Within harmonic transition-state theory on optB88-vdW//rev-vdW-DF2, Ir(cyclo[C(CHCH₃)CHCHCHCH])(chd)* → Ir(chd)* + cyclo[C(CHCH₃)CHCHCHCH]* on Ir(111) (chd: 1,3-cyclohexadiene) (remark: the same calculation in rev-vdW-DF2 missed its lab check on barriers; an adsorbate's ring lies on the surface, and has nearly left its metal) is found to have a log10 of the forward rate coefficient in s⁻¹ at 200 °C of 8.8, a log10 of the forward rate coefficient in s⁻¹ at 300 °C of 9.8 and a log10 of the forward rate coefficient in s⁻¹ at 400 °C of 10.5.

the reaction Ru(cymene)(chd)* + O* → Ru(cymene)* + cyclo[CH(O)CH2CH2CHCHCH]* on Ru(0001) precovered with 7.5 O per nm² (1.59 nm² cell, chd: 1,3-cyclohexadiene, cymene: p-cymene) was studied in harmonic transition-state theory on r2SCAN+rVV10//rev-vdW-DF2 (remark: the same calculation in rev-vdW-DF2 missed its lab check on clean surfaces' barriers; includes a transfer of charge that depends on the cell, and is probably overstated; the path may rise further; only an estimate, as no saddle converged; may be too fast, as any rise to the separated fragments isn't counted), where its log10 of the forward rate coefficient in s⁻¹ per surface site at 200 °C, for unit coverages of the reactants equals -2.1, its log10 of the forward rate coefficient in s⁻¹ per surface site at 300 °C, for unit coverages of the reactants equals 0.6 and its log10 of the forward rate coefficient in s⁻¹ per surface site at 400 °C, for unit coverages of the reactants equals 2.4.

Within harmonic transition-state theory on r2SCAN+rVV10//rev-vdW-DF2, the reaction Ru(Me-amd)2* + H* → Ru(Me-amd)* + HMe-amd* on Al/Ru-terminated RuAl(110) (HMe-amd: N,N'-dimethylacetamidine, Me-amd: N,N'-dimethylacetamidinate) (remark: the same calculation in rev-vdW-DF2 missed its lab check on barriers; the saddle is only one stage's, and another may be higher; the barrier may be far too high, as the path may not begin at the reactant's lowest pose; DFT didn't follow the whole path; the slab's lower magnetic state isn't used) is found to have a log10 of the forward rate coefficient in s⁻¹ per surface site at 200 °C, for unit coverages of the reactants of -12.3, a log10 of the forward rate coefficient in s⁻¹ per surface site at 300 °C, for unit coverages of the reactants of -7.8, a log10 of the forward rate coefficient in s⁻¹ per surface site at 400 °C, for unit coverages of the reactants of -4.6 and a base-10 logarithm of the per-site reverse rate constant in s⁻¹ at 300 °C and unit coverages of -0.5.

bond scission in AlH(CH₃)₂* forming Al(CH₃)₂* + H* on Al-terminated θ-CuAl₂(001) after preadsorption of 6.8 I atoms nm⁻² (1.46 nm² cell) was studied in harmonic transition-state theory on rev-vdW-DF2 (remark: this method missed its lab check on clean surfaces' barriers; the surface itself rearranges; an adsorbed state may be short-lived; the layer rearranges into a higher form than its reference, and a lower one may exist), where its log10 of the forward rate coefficient in s⁻¹ at 200 °C equals 5.7, its log10 of the forward rate coefficient in s⁻¹ at 300 °C equals 7.0 and its log10 of the forward rate coefficient in s⁻¹ at 400 °C equals 7.9.

the reaction Co(acac)3* → Co(CH3C(O)CHC(CH2)O)(acac)2* + H* on Co/Si-terminated CoSi(100) precovered with 3.8 I per nm² (1.56 nm² cell, acac: acetylacetonate) was studied in harmonic transition-state theory on optB88-vdW//rev-vdW-DF2 (remark: the same calculation in rev-vdW-DF2 missed its lab check on clean surfaces' barriers; the search may have missed a lower arrangement of the layer; may be too fast, as any rise to the separated fragments isn't counted), where its log10 of the forward rate coefficient in s⁻¹ at 200 °C equals 0.5, its log10 of the forward rate coefficient in s⁻¹ at 300 °C equals 2.8 and its log10 of the forward rate coefficient in s⁻¹ at 400 °C equals 4.4.

Within harmonic transition-state theory on RPBE//rev-vdW-DF2, the dissociation step Mo(HBr)NBr₂(ad) → MoNBr₂(ad) + HBr(ad) on β-Mo₂N(001) with mixed Mo/N termination (remark: a bond is so stretched that an adsorbate may be little more than its pieces; the saddle has no imaginary mode on a rigid slab) is found to have a log10 of the forward rate coefficient in s⁻¹ at 200 °C of 12.1, a log10 of the forward rate coefficient in s⁻¹ at 300 °C of 12.1 and a log10 of the forward rate coefficient in s⁻¹ at 400 °C of 12.1.

the splitting of surface-bound Nb(CH₃)₃Cl₂ into adsorbed Nb(CH₂)(CH₃)₂Cl₂ and one hydrogen adatom on the silicon-terminated (101̄2) face of NbSi₂ precovered with 5.2 iodine atoms per square nanometer (1.53 nm² cell) was studied in harmonic transition-state theory on rev-vdW-DF2 (remark: this method missed its lab check on clean surfaces' barriers; may be too fast, as any rise to the separated fragments isn't counted), where its log10 of the forward rate coefficient in s⁻¹ at 200 °C equals -1.2, its log10 of the forward rate coefficient in s⁻¹ at 300 °C equals 1.0, its log10 of the forward rate coefficient in s⁻¹ at 400 °C equals 2.5 and its log10(s_r) at 300 °C, with s_r the reactive sticking coefficient without blocking by the layer equals -10.4.

Within harmonic transition-state theory on rev-vdW-DF2, the reaction Rh(C2H4)2(Cp)* → Rh(C2H4)2* + (Cp)* on Rh(211) precovered with 7.9 O per nm² (1.78 nm² cell) (remark: this method missed its lab check on clean surfaces' barriers; the layer rearranges into a higher form than its reference, and a lower one may exist; an adsorbate's ring lies on the surface, and has nearly left its metal; an adsorbed state may be short-lived; only an estimate, as no saddle converged; may be too fast, as any rise to the separated fragments isn't counted) is found to have a log10 of the forward rate coefficient in s⁻¹ at 200 °C of 13.0, a log10 of the forward rate coefficient in s⁻¹ at 300 °C of 13.1 and a log10 of the forward rate coefficient in s⁻¹ at 400 °C of 13.1.

the reaction Mo(CH2CHCH2)Cp(CO)2* → Mo(CH2CHCH2)(CO)2* + (Cp)* on Mo(321) precovered with 10.8 H per nm² (1.67 nm² cell) was studied in harmonic transition-state theory on RPBE//rev-vdW-DF2 (remark: an adsorbate's ring lies on the surface, and has nearly left its metal; the barrier may be too high, as the path starts above the reactants' lowest state; may be too fast, as any rise to the separated fragments isn't counted; the reactant is unbound in this method, so this means little), where its log10 of the forward rate coefficient in s⁻¹ at 200 °C equals 10.1, its log10 of the forward rate coefficient in s⁻¹ at 300 °C equals 10.8 and its log10 of the forward rate coefficient in s⁻¹ at 400 °C equals 11.2.

the reaction HfCp(NH)* → Hf(NH)* + (Cp)* on Hf/N-terminated HfN(100) was studied in harmonic transition-state theory on optB88-vdW//rev-vdW-DF2 (remark: the same calculation in rev-vdW-DF2 missed its lab check on barriers), where its log10 of the forward rate coefficient in s⁻¹ at 200 °C equals -2.5, its log10 of the forward rate coefficient in s⁻¹ at 300 °C equals 0.2, its log10 of the forward rate coefficient in s⁻¹ at 400 °C equals 2.1 and its base-10 logarithm of the per-site reverse rate constant in s⁻¹ at 300 °C and unit coverages equals 7.2.

Within harmonic transition-state theory on rev-vdW-DF2, the reaction CH3NC(CH3)NC* → CH2NC(CH3)NC* + H* on Co(0001) (remark: this method missed its lab check on barriers) is found to have a log10 of the forward rate coefficient in s⁻¹ at 200 °C of 5.8, a log10 of the forward rate coefficient in s⁻¹ at 300 °C of 7.0, a log10 of the forward rate coefficient in s⁻¹ at 400 °C of 7.8 and a base-10 logarithm of the per-site reverse rate constant in s⁻¹ at 300 °C and unit coverages of 6.7.

the reaction CCHCHCC* → CHCHC* + C2* on Al-terminated D023-ZrAl3(110) was studied in harmonic transition-state theory on optB88-vdW//rev-vdW-DF2 (remark: the same calculation in rev-vdW-DF2 missed its lab check on barriers), where its log10 of the forward rate coefficient in s⁻¹ at 200 °C equals -3.0, its log10 of the forward rate coefficient in s⁻¹ at 300 °C equals -0.3, its log10 of the forward rate coefficient in s⁻¹ at 400 °C equals 1.6 and its base-10 logarithm of the per-site reverse rate constant in s⁻¹ at 300 °C and unit coverages equals 3.5.

Within harmonic transition-state theory on optB88-vdW//rev-vdW-DF2, cyclo[C(CH₂CH₃)(SiI)CHCHCHCH]* → (EtCp)* + SiI* on the Ni/Si-terminated NiSi(010) surface (axes b < a < c) (remark: the same calculation in rev-vdW-DF2 missed its lab check on barriers) is found to have a log10 of the forward rate coefficient in s⁻¹ at 200 °C of 2.8, a log10 of the forward rate coefficient in s⁻¹ at 300 °C of 4.9, a log10 of the forward rate coefficient in s⁻¹ at 400 °C of 6.3 and a base-10 logarithm of the per-site reverse rate constant in s⁻¹ at 300 °C and unit coverages of 1.6.

the reaction SiCl4* → SiCl3* + Cl* on Si-terminated NiSi2(111) precovered with 8.7 Cl per nm² (1.15 nm² cell) was studied in harmonic transition-state theory on rev-vdW-DF2 (remark: this method missed its lab check on clean surfaces' barriers; the surface itself rearranges; the barrier may be too high, as the path starts above the reactants' lowest state; the layer rearranges into a higher form than its reference, and a lower one may exist; the barrier may be too low, as DFT didn't follow the whole path; may be too fast, as any rise to the separated fragments isn't counted), where its log10 of the forward rate coefficient in s⁻¹ at 200 °C equals -18.5, its log10 of the forward rate coefficient in s⁻¹ at 300 °C equals -13.1 and its log10 of the forward rate coefficient in s⁻¹ at 400 °C equals -9.2.

Within harmonic transition-state theory on r2SCAN+rVV10//rev-vdW-DF2, the reaction AlH3(N(CH3)3)* → AlH3* + N(CH3)3* on Al/Sc-terminated Al3Sc(111) precovered with 6.9 Cl per nm² (1.16 nm² cell) (remark: the same calculation in rev-vdW-DF2 missed its lab check on clean surfaces' barriers; an adsorbed state may be short-lived; it may split as it lands; only an estimate, as no saddle converged; may be too fast, as any rise to the separated fragments isn't counted) is found to have a log10 of the forward rate coefficient in s⁻¹ at 200 °C of 5.4, a log10 of the forward rate coefficient in s⁻¹ at 300 °C of 6.8 and a log10 of the forward rate coefficient in s⁻¹ at 400 °C of 7.9.

Within harmonic transition-state theory on optB88-vdW//rev-vdW-DF2, the reaction Ti(N(CH3)2)2Cl2* + Si* → Ti(N(CH3)2)2Cl* + SiCl* on Si-terminated C54-TiSi2(111) precovered with 8.8 Si per nm² (1.82 nm² cell) (remark: the same calculation in rev-vdW-DF2 missed its lab check on clean surfaces' barriers; the search may have missed a lower arrangement of the layer; the barrier may be too low, as DFT didn't follow the whole path; may be too fast, as any rise to the separated fragments isn't counted) is found to have a log10 of the forward rate coefficient in s⁻¹ per surface site at 200 °C, for unit coverages of the reactants of 7.4, a log10 of the forward rate coefficient in s⁻¹ per surface site at 300 °C, for unit coverages of the reactants of 8.0 and a log10 of the forward rate coefficient in s⁻¹ per surface site at 400 °C, for unit coverages of the reactants of 8.4.